PBEsol + Kubo-Greenwood gives a random distribution of F on the Ru sublattice of AlRu (space group Pm3̄m) (concentration 12% on the ruthenium sublattice, 6.1 per 100 sites overall, frozen ions, orientationally averaged) (remark: many defects may have changed form on relaxing; not fully relaxed) a residual resistivity of 76.1 μΩ cm and a residual resistivity per defect concentration of 12 μΩ cm per % of sites.